Calculated properties

Crystal & Space group & Method & Result \\
\hline
orthorhombic In$_{2}$SnMoO$_{8}$ & Cmmm & r²SCAN & c-axis electron effective mass 0.41 mₑ; electron effective mass along [100] 0.69 mₑ; electron effective mass along b 2.5 mₑ \\
AuRhO2 & P63/mmc & r²SCAN & in-plane electron effective mass m*$_{ab}$ 0.62 mₑ; c-axis electron effective mass 0.48 mₑ \\
orthorhombic Sm$_{2}$SiO$_{4}$Se & Pbcm & r²SCAN & electron effective mass along [100] 0.96 mₑ; c-axis electron effective mass 1.4 mₑ; electron effective mass along b 2.4 mₑ \\
tetragonal CaBi$_{2}$S$_{2}$F$_{4}$ & I4/mmm & r²SCAN & in-plane electron effective mass m*$_{ab}$ 0.62 mₑ; c-axis electron effective mass 0.52 mₑ \\
triclinic Ba$_{5}$Pu$_{2}$O$_{12}$ & P$\bar{1}$ & r²SCAN & m$_{e}$* at 14° from the (010) plane normal 37 mₑ; effective electron mass at 13° to the a direction 45 mₑ \\
Sr2TiMoO6 & C2/m & r²SCAN+U & electron effective mass along b 0.45 mₑ; m$_{e}$* (2° from [001]) 0.55 mₑ; electron effective mass at 2° from the normal to the bc plane 3.7 mₑ \\
CuC6N2H4SCl & Ima2 & r²SCAN+rVV10 & c-axis electron effective mass 1.9 mₑ; electron effective mass along [100] 2.9 mₑ; electron effective mass along b 15 mₑ \\
orthorhombic CsNaVSe$_{3}$ & Cmcm & r²SCAN+rVV10 & c-axis electron effective mass 0.61 mₑ; electron effective mass along b 4.2 mₑ; electron effective mass along [100] 6.6 mₑ \\
monoclinic HfP$_{2}$O$_{7}$ & P2$_{1}$/c & r²SCAN & effective electron mass at 10° to the a direction 1.1 mₑ; effective electron mass at 10° to the ab-plane normal 2.2 mₑ; electron effective mass along b 2.6 mₑ \\
tetragonal Ca$_{2}$CuO$_{2}$F$_{2}$ & I4/mmm & r²SCAN & in-plane electron effective mass m*$_{ab}$ 0.57 mₑ \\
monoclinic CsRb$_{2}$K$_{3}$Cl$_{6}$ & C2/m & r²SCAN+rVV10 & electron effective mass at 24° from [10$\bar{1}$] 0.45 mₑ; conduction-band effective mass normal to that direction 0.44 mₑ \\
Cs2Li2TeSe & P4mm & r²SCAN+rVV10 & in-plane electron effective mass m*$_{ab}$ 0.48 mₑ \\
monoclinic Ba$_{5}$Cr$_{3}$O$_{13}$ & P2$_{1}$ & r²SCAN+U & electron effective mass along b 43 mₑ \\
monoclinic CuVO$_{3}$ & Cm & r²SCAN & electron effective mass along b 1.0 mₑ; electron effective mass at 3° from the normal to the bc plane 3.0 mₑ; m$_{e}$* (3° from [001]) 9.5 mₑ \\
monoclinic KTl$_{2}$BS$_{3}$ & P2$_{1}$/m & r²SCAN+rVV10 & electron effective mass along b 0.23 mₑ; effective electron mass at 15° to the ab-plane normal 1.1 mₑ; effective electron mass at 15° to the a direction 2.5 mₑ \\
monoclinic MnSe$_{2}$O$_{5}$ & C2/c & r²SCAN+U & electron effective mass along b 5.1 mₑ; m$_{e}$* (25° from [001]) 5.7 mₑ; electron effective mass at 25° from the normal to the bc plane 11 mₑ \\
tetragonal CuGa$_{3}$As$_{2}$Te$_{2}$ & P$\bar{4}$m2 & r²SCAN+rVV10 & in-plane electron effective mass m*$_{ab}$ 0.093 mₑ; c-axis electron effective mass 0.11 mₑ \\
monoclinic LiGaSeS & Cc & r²SCAN & m$_{e}$* (10° from [001]) 0.33 mₑ; electron effective mass along b 0.35 mₑ; electron effective mass at 10° from the normal to the bc plane 0.37 mₑ \\
Bi2ScInO6 & R3 & r²SCAN & in-plane electron effective mass m*$_{ab}$ 0.82 mₑ; c-axis electron effective mass 0.59 mₑ \\
TlAlI4 & P21/c & r²SCAN+rVV10 & effective electron mass at 22° to the a direction 0.68 mₑ; electron effective mass along [101] 1.3 mₑ; electron effective mass along b 3.2 mₑ \\
hexagonal FrSnP & P6$_{3}$mc & r²SCAN+rVV10 & in-plane electron effective mass m*$_{ab}$ 0.21 mₑ; c-axis electron effective mass 0.14 mₑ \\
rhombohedral KCmO$_{2}$ & R$\bar{3}$m & r²SCAN & in-plane electron effective mass m*$_{ab}$ 0.40 mₑ; c-axis electron effective mass 0.46 mₑ \\
monoclinic YIn$_{2}$AlSe$_{6}$ & C2/c & r²SCAN+rVV10 & electron effective mass along b 0.47 mₑ; electron effective mass along [10$\bar{1}$] 0.60 mₑ; effective electron mass at 24° to the ab-plane normal 1.4 mₑ \\
monoclinic LuAg(CO$_{3}$)$_{2}$ & C2/c & r²SCAN & electron effective mass at 15° from [101] 0.60 mₑ; electron effective mass along b 0.88 mₑ; electron effective mass at 3° from [10$\bar{1}$] 1.1 mₑ \\